Calculations on the surface reaction Ir(cyclo[CCHCHCHCH])(cod)(ads) → Ir(cod)(ads) + cyclo[CCHCHCHCH](ads) on Ir(111) (cod: 1,5-cyclooctadiene) with harmonic transition-state theory on r²SCAN+rVV10//rev-vdW-DF2 (remark: the same calculation in rev-vdW-DF2 missed its lab check on barriers; an adsorbate's ring lies on the surface, and has nearly left its metal; the saddle has no imaginary mode on a rigid slab) yield a log10 of the forward rate constant in s⁻¹ (200 °C) of 6.4, a log10 of the forward rate constant in s⁻¹ (300 °C) of 7.7 and a log10 of the forward rate constant in s⁻¹ (400 °C) of 8.5. With harmonic transition-state theory on rev-vdW-DF2, we obtain for the elementary step HCOOH* ⟶ COOH* + H* on a Ru(0001) surface precovered with 2,4-dimethylpentadienyl (C7H11) at 1.3 nm⁻² (1.59 nm² cell, dmpd: 2,4-dimethylpentadienyl) (remark: this method missed its lab check on clean surfaces' barriers; the saddle has no imaginary mode on a rigid slab) a log10 of the forward rate constant in s⁻¹ (200 °C) of 10.0, a log10 of the forward rate constant in s⁻¹ (300 °C) of 10.4, a log10 of the forward rate constant in s⁻¹ (400 °C) of 10.6 and a log10 of the backward rate constant in s⁻¹ (300 °C, per site at unit coverages) of 2.9. Calculations on the reaction Rh(acac)(cod)* → Rh(cyclo[CCH2CH2CHCHCH2CH2CH])(acac)* + H* on Rh(211) precovered with 5.6 Al per nm² (1.78 nm² cell, acac: acetylacetonate, cod: 1,5-cyclooctadiene) with harmonic transition-state theory on r²SCAN+rVV10//rev-vdW-DF2 (remark: the same calculation in rev-vdW-DF2 missed its lab check on clean surfaces' barriers; it may split as it lands; the slab's lower magnetic state isn't used; may be too fast, as any rise to the separated fragments isn't counted) yield a log10 of the forward rate constant in s⁻¹ (200 °C) of 8.4, a log10 of the forward rate constant in s⁻¹ (300 °C) of 9.5 and a log10 of the forward rate constant in s⁻¹ (400 °C) of 10.2. Calculations on the reaction MoCp2Cl2* + B* → MoCp2Cl* + BCl* on Mo(110) with harmonic transition-state theory on RPBE//rev-vdW-DF2 (remark: the barrier may be far too high, as the path may not begin at the reactant's lowest pose) yield a log10 of the forward rate constant in s⁻¹ (200 °C, per site at unit coverages) of -0.3.